| Crystal | Symmetry | System | Functional | Remark | Isotropic ²⁷Al hyperfine coupling a [MHz] | Axial ²⁷Al hyperfine coupling b (A∥ = a + 2b) [MHz] |
|---|---|---|---|---|---|---|
| α-Al2O3 | R-3c | Ga on Al's site next to a vacancy of Al, charge -2, spin 1/2, about C1 symmetry, nucleus: Al with 6 O at 1.83 to 2.00 Å, 2.0 Å from the atom with the most spin | DFT-HSE06 | the isotropic part lacks core polarization | -11.5 | 0.97 |
| aluminum nitride AlN | - | Ti–Be complex (Ti_{Al}–Be_{Al}), charge -1, spin 1/2, about Cs symmetry, nucleus: Al with 4 N at 1.87 to 1.92 Å, 3.26 Å from the atom with the most spin, mean of 2 alike | r²SCAN on HSE06 geometries | the isotropic part lacks core polarization | 12.8 | 1.04 |